Calculations on rhombohedral InGeTe3 (R-3) with rVV10 yield a stiffness matrix element C44 of 7.61 GPa and a ν (Hill average) of 0.299.
With DFT-HSE06, we obtain for the (010) surface of Sc2S3 (Fddd) (7.7 Å film) an electron affinity (EA) of 3.9 eV.
With DFT-HSE06, we obtain for Mg4Co (C2/c) (remark: doubtful: it includes the strain energy of another functional's geometry) a formation enthalpy of 0.1 eV atom⁻¹.
Calculations on Ti substituting for Sc in Sc2CdSe4 (I41/amd) (1 in 8) with DFT-HSE06 (remark: doubtful) yield a total magnetic moment per cell of 1 μB.
With TM, we obtain for trigonal Sc12FeRu17Sn6 (P-31m) a density of states within about 0.4 eV of the Fermi energy of 0.711 states/eV per atom, a spin polarization around the Fermi energy of -4.66 % and a largest atomic spin magnetic moment of 2.357 μB.
With DFT-HSE06, we obtain for Ru3CoNiAl5 (P4mm) a calculated energy band gap of 0.0 eV.
Calculations on a sulfur substitutional on nitrogen (3-fold site) in orthorhombic SrN6 (Fddd) (1 in 36) with SCAN+rVV10 (remark: doubtful: it includes the strain energy of another functional's geometry) yield a substitution energy of 1.1 eV.
Calculations on HfZr5In6 (Immm) with MACE-MPA-0 (machine-learned potential) yield a formation enthalpy of -0.3 eV atom⁻¹.
With mTASK, we obtain for monoclinic NbW3S3Se5 (Pm) a density of states within about 0.4 eV of the Fermi energy of 0.210 states/eV per atom.
With DFT-r2SCAN, we obtain for a manganese substitutional on silicon in thortveitite-type scandium disilicate (1 in 6) a total magnetic moment per cell of 2.999 μB and a largest atomic spin magnetic moment of 2.614 μB.
Calculations on an antimony substitutional on silicon in tetragonal YRh4Si2 (P42/mnm) (1 in 8) with DFT-r2SCAN yield a lattice parameter along the a axis of 7.650 Å, a c-axis lattice parameter of 3.768 Å, an average distance from the dopant site to its 6 nearest neighbors of 2.573 Å and a volume change per atom of 2.415 %.
With DFT-PBEsol, we obtain for hexagonal CmCl3 (P63/m) a lattice parameter along the a axis of 7.321 Å, a c-axis lattice parameter of 4.114 Å, a mass per unit volume of 6.146 g/cm³, an average nearest-neighbor distance ⟨dNN⟩ of 2.823 Å and an average distance from Cm to its 9 nearest neighbors of 2.845 Å.
Calculations on rhombohedral Nb4MoS10 (R3m) with rVV10 yield a density of states within about 0.4 eV of the Fermi energy of 0.599 states/eV per atom.
When HfO2 (phase not stated) is measured, the band gap is 6.0 eV (gate oxide). With PBE0, we obtain for a titanium substitutional on hafnium in cotunnite hafnia (Pnma) (1 in 16) a calculated largest eigenvalue gap in the neighborhood of the Fermi level of 5.091 eV and a calculated gap between the highest occupied and lowest unoccupied levels of 5.091 eV.
With DFT-PBEsol, we obtain for hexagonal Ta4AuSiC2 (P-6m2) a bulk modulus of 235 GPa.
Calculations on the (11-20) surface of Co2Cu5 (R-3m) (6.2 Å film) with DFT-r2SCAN yield a WF of 4.4 eV.
With PET-MAD-S 1.6 (machine-learned potential), we obtain for a neutral Hg vacancy (site 1 of 2) in HgZn2S3 (R3) (24-atom cell, from the pure elements) a defect formation enthalpy ΔHf of 2.9 eV.
Calculations on rhombohedral ordered Hg0.4Zn0.6Se0.2Te0.8 (R3m) with N12 (remark: doubtful: it includes the strain energy of another functional's geometry) yield a formation enthalpy of -0.3 eV atom⁻¹.
Calculations on rhombohedral CsLiTlBi (R3m) with DFT-PBEsol (remark: without LO-TO splitting) yield an ω_max(Γ) of 313 cm⁻¹.
With DFT-HSE06, we obtain for a bismuth substitutional on tellurium in a sheet of Pt3TeSe5 (1 in 4) (remark: doubtful: it includes the strain energy of another functional's geometry) a substitution energy of 1.2 eV.
Calculations on rhombohedral Ca2SCl2 (R-3m) with HSE06+D3(BJ) yield a stiffness matrix element C44 of 11.24 GPa and a ν (Hill average) of 0.261.
Calculations on monoclinic Cu3AgP4Se4 (Pm) with DFT-HSE06 (remark: doubtful: it includes the strain energy of another functional's geometry) yield an E_mix (ref. CuPSe and AgPSe, both Pnma) of 8.735 meV atom⁻¹.
Calculations on the orthorhombic La2Rh2Ga(110) surface (Cmce) (7.6 Å film) with DFT-r2SCAN yield a WF of 3.1 eV.
Calculations on monoclinic ordered Ge1.5Si1.5N4 (Cc) with DFT-r2SCAN yield a formation enthalpy of -0.7 eV atom⁻¹.